First-principles data

Crystal	Symmetry	Case	Method	Remark	Result
Ru3Ir2Co	P-3m1	-0.75% uniaxial strain along [0001]	r²SCAN	-	net magnetic moment μ 0.4 μB per atom
Y2ZnO4	R3m	-4.5% biaxial strain in the (11-20) plane	PET-OMat-S (machine-learned potential)	-	volume per atom 14 Å³/atom
Ga2ScBN4	Pm	on the lattice of Ga2AlBN4	r²SCAN	doubtful	mh* (harmonic average over directions) 2.498 m_0
HfMoTiN3	Imm2	(001) in-plane biaxial strain of +2%	PBE	-	lattice parameter a 3.143 angstrom; cell parameter along the b axis 4.457 angstrom; c 9.238 angstrom; calculated density 9.349 g cm⁻³; average nearest-neighbour interatomic distance 2.167 angstrom; shortest Mo nearest-neighbour distance 2.178 angstrom